| formula | system | method | remark | result |
|---|---|---|---|---|
| H_i near the a-SiO$_2$/1L-MoS$_2$ interface | 0.4 Å into the monolayer MoS2 from interface 2, bonded to 1 O at charge +1, bonded to 1 S at charge -1 | HISS | one site in one model; the same calculation in HSE06 missed its lab check | E$_t$ − E$_V$ (+1/-1, ML MoS$_2$) 2.04 eV |
| S_O near the a-HfO$_2$/monolayer MoS$_2$ interface | 1.4 Å into the amorphous HfO2 from interface 2, at a site bonded to 3 Hf | HISS | one site in one model; one charge is only metastable; includes a wider rearrangement of the stack; the same calculation in HSE06 missed its lab check | E$_t$ − E$_V$ (+2/+1, ML MoS$_2$) 2.94 eV |